Formula, Space group, Case, Theory, Result
ThSi2-type yttrium disilicide, -, -, MS0, density of states within about 0.2 eV of the Fermi level 0.333 states/eV per atom
YZrIn4, F-43m, -, DFT (PBEsol), density of states within about 0.2 eV of the Fermi level 0.514 states/eV per atom; shear modulus (Hill average) 46.75 GPa; Young's modulus (Hill average) 117.6 GPa; elastic constant C11 143.9 GPa; elastic constant C12 49.36 GPa; elastic constant C44 46.40 GPa
AlLa2LuO6, P21/c, in the unit cell of La2LuScO6, DFT (PBEsol), static dielectric constant 36.9
O4SnZr, I-4m2, biaxially strained by +0.8% in the (001) plane, DFT (r2SCAN), calculated band gap 3.82 eV